Calculations on La6Al2Ge (P-62m) with DFT-r2SCAN yield an electrons per atom (filled shells, La 5d) of 2.2, a band centre from the Fermi level (filled shells, La 5d) of -1.31 eV, an electrons per atom (filled shells, La 4f) of 0.1, a band centre from the Fermi level (filled shells, La 4f) of -0.93 eV, an electrons per atom (filled shells, Al 3p) of 2.1 and a band centre from the Fermi level (filled shells, Al 3p) of -1.06 eV.
Calculations on Fe2V2O7 (C2/m) with r2SCAN+U yield a field gradient Vzz (Fe) of 18.4 ×10²¹ V/m², a field gradient's asymmetry (Fe) of 0.25, a field gradient Vzz (V) of 6.93 ×10²¹ V/m², a field gradient's asymmetry (V) of 0.26, a quadrupole coupling size (V) of 8.72 MHz and a highest NQR line (V) of 1.86 MHz.
Calculations on Tl2MnCrBr6 (I4/m) with r2SCAN+U+rVV10 yield a formation energy of -1.0 eV per atom.
Calculations on LiUNpSe4 (Imma) with r2SCAN+rVV10 yield a volume of 29 Å³ per atom.
With DFT-r2SCAN, we obtain for Y6Pd2Zn (Immm) an interband ε2 (0.5 eV) of 52, an interband ε2 (0.75 eV) of 49, an interband ε2 (1 eV) of 40, an interband ε2 (1.25 eV) of 32, an interband ε2 (1.5 eV) of 24 and an interband ε2 (2 eV) of 18.
With DFT-r2SCAN, we obtain for Y4AuAl12 (Im-3m) a formation energy of -0.5 eV per atom.
With r2SCAN+rVV10, we obtain for K3AgNp2S6 (C2/m) a distance to the next valence band of its spin of 0.00 eV.
Calculations on BaLaF5 (C2/c) with DFT-r2SCAN yield an energy above hull of 30 meV/atom, a cohesive energy of 5.83 eV/atom and a density of 5.33 g/cm³.
Calculations on Ba3In4O9 (R32) with DFT-r2SCAN yield an electron density of states mass of 0.28 m_e, an effective density of conduction states at 300 K of 3.7e+18 per cm³, a distance to the next conduction band of 2.56 eV, a hole mass of 2.5 m_e, a hole density of states mass of 11 m_e and an effective density of valence states at 300 K of 9.4e+20 per cm³.
Calculations on KSrBe2(BO3)2F (P63/m) with r2SCAN+SOC yield a valence spin splitting of 0.00 meV, a valence spin splitting coefficient α of 0.00 eV Å, a conduction spin splitting of 0.00 meV and a conduction spin splitting coefficient α of 0.00 eV Å.
Calculations on YCu (Cmcm) with DFT-r2SCAN yield a field gradient Vzz (Y) of 3.24 ×10²¹ V/m², a field gradient's asymmetry (Y) of 0.41, a field gradient Vzz (Cu) of -5.17 ×10²¹ V/m², a field gradient's asymmetry (Cu) of 0.18, a quadrupole coupling size (Cu) of 27.5 MHz and a highest NQR line (Cu) of 13.8 MHz.
Calculations on ordered Cs0.25Rb0.5K0.25Br (P2/m) with r2SCAN+rVV10 yield a formation energy of -2.0 eV per atom.